First-principles data

According to DFT (r2SCAN), Ti₂SnN [P6₃/mmc, No. 194] has a magnetic moment per atom of 0.00 μB per atom.
According to DFT (r2SCAN), IrSbTe [P2₁3, No. 198] has a magnetic moment per atom of 0.00 μB per atom.